## 4H-SiC in P63mc, interstitial Si, 4H polytype, charge +2, C3v symmetry
RPBE at r²SCAN's lattice results
⟨d(Si–C)⟩ over 3 C neighbors of the defect Si: 1.867 Å